Simulation summary

According to r²SCAN, a Sb dopant on a Te site in BiInTe (Pnma) (Sb doping level: 6.25%) has an a-axis length of 17.45 angstrom, a cell length b of 4.422 angstrom, a lattice parameter c of 5.640 angstrom, a mean distance between the dopant and its 3 nearest neighbours of 2.836 angstrom and a relative change in mean atomic volume of 0.472 %.

At the r²SCAN level, Hf3Co7Ni2 (C2/m) shows an a-axis length of 8.171 angstrom, a cell length b of 4.718 angstrom and a lattice parameter c of 8.569 angstrom.

At the PBEsol level, a Bi dopant on a Ga site in β-GaCo (1 out of 16) shows an a-axis length of 2.883 angstrom, a mean distance between the dopant and its 8 nearest neighbours of 2.557 angstrom and a relative change in mean atomic volume of 3.082 %.

At the HSE06 level, CsIO3 (Pmn21) shows an a-axis length of 6.709 angstrom, a cell length b of 4.722 angstrom, a lattice parameter c of 6.732 angstrom, a density of 4.794 g/cm³, a mean nearest-neighbor separation of 2.091 angstrom and a minimum atomic pair distance r_min of 1.799 angstrom. Experiment gives CsIO3 (phase not stated) a density of 4.85 g/cm³ (298 K).